{"compound": "Mg2CdSeS2", "space_group": "Cmc21, orthorhombic", "system": "at T = 300 K", "method": "r2SCAN+rVV10", "phonon frequency below which 50% of the heat is carried [cm⁻¹]": 34, "phonon frequency below which 90% of the heat is carried [cm⁻¹]": 136}
{"compound": "In2TeSe2", "space_group": "C2/m, monoclinic", "system": "at T = 300 K", "method": "r2SCAN+rVV10", "phonon frequency below which 50% of the heat is carried [cm⁻¹]": 35, "phonon frequency below which 90% of the heat is carried [cm⁻¹]": 74}
{"compound": "HfSi2O6", "space_group": "C2/c, monoclinic", "system": "at T = 300 K", "method": "r2SCAN meta-GGA", "phonon frequency below which 50% of the heat is carried [cm⁻¹]": 67, "phonon frequency below which 90% of the heat is carried [cm⁻¹]": 246}
{"compound": "BaAgAs", "space_group": "P63/mmc, hexagonal", "system": "at T = 300 K", "method": "r2SCAN+rVV10", "phonon frequency below which 50% of the heat is carried [cm⁻¹]": 50, "phonon frequency below which 90% of the heat is carried [cm⁻¹]": 85}
{"compound": "Ba2(CO3)F2", "space_group": "Pbcn, orthorhombic", "system": "at T = 300 K", "method": "r2SCAN meta-GGA", "phonon frequency below which 50% of the heat is carried [cm⁻¹]": 42, "phonon frequency below which 90% of the heat is carried [cm⁻¹]": 106}
{"compound": "MnPS3", "space_group": "C2/m, monoclinic", "system": "at T = 300 K", "method": "r2SCAN+rVV10", "phonon frequency below which 50% of the heat is carried [cm⁻¹]": 48, "phonon frequency below which 90% of the heat is carried [cm⁻¹]": 104}
{"compound": "Sr2CaTe3", "space_group": "Immm, orthorhombic", "system": "at T = 600 K", "method": "r2SCAN+rVV10", "phonon frequency below which 50% of the heat is carried [cm⁻¹]": 50, "phonon frequency below which 90% of the heat is carried [cm⁻¹]": 90}
{"compound": "Tb4N2Se3", "space_group": "C2/m, monoclinic", "system": "at T = 600 K", "method": "r2SCAN meta-GGA", "phonon frequency below which 50% of the heat is carried [cm⁻¹]": 49, "phonon frequency below which 90% of the heat is carried [cm⁻¹]": 174}
{"compound": "BiMnInO6", "space_group": "P-31c, trigonal", "system": "at T = 300 K", "method": "r2SCAN+U", "phonon frequency below which 50% of the heat is carried [cm⁻¹]": 60, "phonon frequency below which 90% of the heat is carried [cm⁻¹]": 172}
{"compound": "Tl2Nb6VCl18", "space_group": "R-3", "system": "at 300 K", "method": "r2SCAN+U", "phonon frequency below which 50% of the heat is carried [cm⁻¹]": 61, "phonon frequency below which 90% of the heat is carried [cm⁻¹]": 211}
{"compound": "CuCrTeO6", "space_group": "P42nm, tetragonal", "system": "at T = 300 K", "method": "r2SCAN meta-GGA", "phonon frequency below which 50% of the heat is carried [cm⁻¹]": 96, "phonon frequency below which 90% of the heat is carried [cm⁻¹]": 197}
{"compound": "Ga2SiS", "space_group": "I-42d, tetragonal", "system": "at T = 300 K", "method": "r2SCAN meta-GGA", "phonon frequency below which 50% of the heat is carried [cm⁻¹]": 46, "phonon frequency below which 90% of the heat is carried [cm⁻¹]": 109}
{"compound": "MgTiRhAl", "space_group": "F-43m, cubic", "system": "at T = 300 K", "method": "r2SCAN meta-GGA", "phonon frequency below which 50% of the heat is carried [cm⁻¹]": 83, "phonon frequency below which 90% of the heat is carried [cm⁻¹]": 170}
{"compound": "DySBr", "space_group": "Pmmn, orthorhombic", "system": "at T = 300 K", "method": "r2SCAN+rVV10", "phonon frequency below which 50% of the heat is carried [cm⁻¹]": 47, "phonon frequency below which 90% of the heat is carried [cm⁻¹]": 179}
{"compound": "Ga2AlTe3", "space_group": "C2/m, monoclinic", "system": "at T = 300 K", "method": "r2SCAN+rVV10", "phonon frequency below which 50% of the heat is carried [cm⁻¹]": 36, "phonon frequency below which 90% of the heat is carried [cm⁻¹]": 77}
{"compound": "SrMnSn", "space_group": "P4/nmm, tetragonal", "system": "at T = 600 K", "method": "r2SCAN meta-GGA", "phonon frequency below which 50% of the heat is carried [cm⁻¹]": 48, "phonon frequency below which 90% of the heat is carried [cm⁻¹]": 110}